First-principles data

PBEsol gives tetragonal Ba2GaSbO6 (P4/mmm) an elastic stiffness coefficient c44 of 102.8 GPa, a Poisson's ratio (Hill) of 0.227, a polycrystalline P-wave velocity of 6.181 km/s, a S-wave velocity of the polycrystalline material of 3.674 km/s and a Debye temperature derived from elastic moduli of 513.0 K.